Calculated properties

Formula; Space group; System; Functional; Remark; Result
beta-gallia; -; complex formed by a hafnium atom occupying a gallium lattice site and a zinc atom occupying a gallium lattice site (Hf_{Ga}–Zn_{Ga}), charge +1, spin 1/2, on the Ga site with 4 O at a mean 1.84 Å and the Ga site with 6 O at a mean 2.00 Å, about C1 symmetry, nucleus: O with 3 Ga at 1.87 to 2.03 Å, 2.38 Å from the atom with the most spin; DFT-HSE06; -; p-orbital spin population in the atom's PAW sphere 0.225 electrons
antipolar orthorhombic (Pbca) Hf0.5Zr0.5O2 with Y on 12.5% of the cation sites and compensating vacancies on 3.12% of the O sites; -; clamped to the polar phase's (001) plane at 0% biaxial strain, in its own lowest orientation, one quasi-random Hf14Zr14Y4O62 cell; r2SCAN+rVV10; -; "effective coordination number around Y 6.7; mean interatomic distance from Y to its bonded neighbors 2.285 angstrom; effective coordination number around Hf 6.6; mean interatomic distance from Hf to its bonded neighbors 2.126 angstrom; effective coordination number around Zr 6.6; mean interatomic distance from Zr to its bonded neighbors 2.144 angstrom"
β-Si₃N₄(0001) (NH₂: 6.0/nm², NH: 6.0/nm²); -; reaction N-H* + Al(OiPr)3 → N-Al(OiPr)2* + iPrOH (first ligand exchange), calculated in a cell of 1.50 square nanometers; HSE06-D3(BJ)//r2SCAN+rVV10; "r2SCAN+rVV10 missed its lab check on barriers; the path ends above the lowest product, and the step's own rise may be far lower"; overall kinetic barrier (largest E_later − E_earlier over all pairs of states, counting desorption) 2.24 eV
Cl on N's site beside Cl on N's site in free-standing monolayer h-BN; -; -; r2SCAN+rVV10 + spin-orbit coupling; "the same atoms are lower as another defect; an unsure charge correction; such values missed their lab check"; "transition level ε(+2/+1) measured from the VBM -0.92 eV; defect level ε(+2/+1) with respect to the vacuum level -6.96 eV; transition level ε(-1/-2) measured from the VBM 5.84 eV; defect level ε(-1/-2) with respect to the vacuum level -0.20 eV"
zirconium mononitride (ZrN); Fm3̄m; vacancy-mediated iron diffusion, on the N sublattice, in a pair with one N vacancy; DFT-r2SCAN; not checked against measurements; solute–vacancy binding energy (positive = attractive) 0.02 eV
the aqueous oxidation of the Si-Ge bond of SiH2(OH)-GeH3 (a cluster model of SiGe) by H2O2 with F⁻; -; 3 further explicit waters, etchant at 1 mol/L, its parts already together, multistep oxidation; ωB97M-V/SMD//B3LYP-D4; "this method missed its lab check; the change with temperature is unreliable; ωB97M-V's barriers for Ge and SiGe are far above those from measured etch rates"; "activation free energy at 80 °C (largest rise from the reactants or any earlier minimum) 77.5 kJ/mol; log10(k_Eyring/s⁻¹) per bond at 80 °C with 1 mol/L pre-associated etchant 1.4"
monoclinic zirconium oxide; P2₁/c; complex formed by a hafnium atom occupying a zirconium lattice site and an interstitial hydrogen atom (Hf_{Zr}–Hᵢ), charge +1, atom: Zr with 7 O at 2.04 to 2.25 Å, 2.7 Å from the defect; PBEsol ΔSCF on r2SCAN geometries; such values missed their lab check, which had only other elements; ΔEB(Zr 3d) relative to the perfect crystal 0.34 eV
elemental silver (Ag); Fm3̄m; Al replacing Ag at the coherent twin interface with (111) twin plane, referenced to the corresponding site in the bulk crystal; RPBE on rescaled r2SCAN geometries (VASP); not checked against measurements; "E_seg (hexagonal stacking, 0.0 Å from the fault midplane) -0.016 eV; E_seg (cubic stacking, 2.4 Å from the fault midplane) 0.001 eV"
Br-terminated Si(100)-(2×1) (one Br per dimer atom); -; one impact of a neutral 25 eV F atom, normal incidence, impact parameter 0.93 Å to Br (2.1 Å above the top) and 0.70 Å to Si (at the top), slab at 0 K, depths below the host's highest atom, negative above it; r2SCAN molecular dynamics; one trajectory, not a mean; "projectile kinetic energy at 26.1 fs 20.57 eV; projectile kinetic energy at 30.4 fs 20.87 eV; projectile kinetic energy at 44.7 fs 4.14 eV; projectile kinetic energy at 68.4 fs 3.25 eV; projectile kinetic energy at 160 fs 1.78 eV; projectile kinetic energy at 363.5 fs 1.01 eV"
baddeleyite-type HfO₂; -; substitutional Tc on the Hf site, charge -2, spin 1/2, about C1 symmetry, nucleus: O with 3 Hf at 2.08 to 2.23 Å and 1 Tc at 2.27 Å, 2.27 Å from the atom with the most spin; DFT-HSE06; -; "isotropic ¹⁷O hyperfine constant A_iso -8.66 MHz; anisotropic part b of the ¹⁷O hyperfine interaction (A∥ = a_iso + 2b) -2.51 MHz; ¹⁷O NQCC -1.35 MHz; EFG asymmetry (Vxx − Vyy)/Vzz 0.55; local spin population from Voronoi analysis 0.012 electrons; atomic s spin population ρs (PAW sphere) 0.001 electrons"
gaseous BF3(NHMe2); -; name: (dimethylamine)trifluoroboron; binary-encounter-Bethe (BEB) theory on G0W0 levels//ωB97X-D3(BJ); not checked against measurements; "total electron-impact ionization cross section at 15 eV 0.250 Å²; total electron-impact ionization cross section at 20 eV 2.37 Å²; total electron-impact ionization cross section at 30 eV 6.55 Å²; total electron-impact ionization cross section at 50 eV 10.8 Å²; total electron-impact ionization cross section at 70 eV 12.4 Å²; total electron-impact ionization cross section at 100 eV 12.8 Å²"
Pd substituting for one W atom in the first layer of the W(110) surface; -; -; rev-vdW-DF2; this method missed its lab check on pure metals; "substitution energy E_sub (Pd on the W site, elemental solid reference states) -0.32 eV; impurity segregation energy, E(this site) − E(same site type 4.4 Å deep) -1.52 eV"
the third transition state in the aqueous cleavage of the Si-O bond of Si(OH)3-OSi(OH)3 (a cluster model of SiO2) by H3PO4; -; "1 further explicit water, etchant at 1 mol/L, associative path; at this point: Si-O breaks"; ωB97M-V/SMD//B3LYP-D4; -; "WBI of the Si–O bond to the leaving group 0.23; IAO charge on the central Si atom 1.92 e; q_IAO(leaving O) -0.87 e"
amorphous GaZnO_x (Ga/Zn = 5/1); -; "O atom (bonded to 2 Ga and 1 Zn; 1.88 Å from the defect) at interstitial H (charge +1; as a hydroxyl; nearest metals Ga at 2.3 Å, Ga at 2.4 Å, Ga at 2.6 Å, Zn at 2.6 Å and Ga at 3.1 Å)"; LAK on r2SCAN geometries; "such values missed their lab check; a learned potential made the glass"; C_Q (e²qQ/h) of ¹⁷O 4.64 MHz
amorphous InZnO_x (In/Zn = 2/1); -; "O atom (bonded to 3 In and 1 Zn; 3.74 Å from the defect) at an O vacancy (charge 0; the missing O was bonded to 4 In; nearest metals In at 1.7 Å, In at 2.4 Å, In at 2.5 Å, In at 2.8 Å and Zn at 3.7 Å)"; DFT-r2SCAN; "not checked against measurements; a learned potential made the glass; includes a lasting rearrangement of the glass; with the core hole its sign may differ"; "initial-state ΔBE(O 1s) vs. the O mean in the defect-free film 0.24 eV; initial-state O 1s core-level binding energy shift relative to the same atom in the defect-free structure 0.12 eV"
the gas-phase dissociation ScCl3(py) → ScCl2(py) + Cl; -; py: pyridine; PBE0-D3(BJ)//ωB97X-D3(BJ); not checked against measurements; bond dissociation energy (BDE) at 0 K 5.20 eV